Calculated properties

Calculations on a hexagonal wurtzite Ga0.67Sc0.33N(0001) slab between the Si-terminated (111) surfaces of two NiSi2 electrodes shorted together (8 cation planes thick, ordered alloy with zigzag chains of the rarer cation, fluorite-type NiSi2 strained to fit the film, abrupt single-domain model, at the interface that the polarization points toward) with r²SCAN+rVV10 (remark: not checked against measurements) yield an areal density of contacts from the film's Sc to the electrode's Ni of 1.2 per nm², a shortest length of contacts from the film's Sc to the electrode's Ni of 2.89 Å and a mean length of contacts from the film's Sc to the electrode's Ni of 2.89 Å.